optB88-vdW gives Cd substituting for Mg in MgHfBi (I4/mmm) (10% Cd) a density of states N(E) averaged over approximately E_F ± 0.4 eV of 0.445 states/eV per atom. r2SCAN+SOC gives tetragonal TiPd6Bi (P4/mmm, no. 123) a density of states N(E) averaged over approximately E_F ± 0.4 eV of 0.484 states/eV per atom. DFT-PBEsol predicts that orthorhombic Ti2RuPt5 (Pbam, no. 55) has a density of states N(E) averaged over approximately E_F ± 0.4 eV of 0.518 states/eV per atom. HISS gives D022 VAl3 (remark: doubtful: the average over energy may be far from the value at the Fermi level itself, and can even change the other way) a density of states N(E) averaged over approximately E_F ± 0.4 eV of 0.193 states/eV per atom.